| crystal | space group | case | theory | cell volume per atom [Å^3/atom] |
|---|---|---|---|---|
| ScSbSe | P4/nmm | under uniaxial strain of +4.5% in the [001] direction | r²SCAN+SOC | 25 |
| LiZnH3 | R-3c | - | vdW-DF2 | 11 |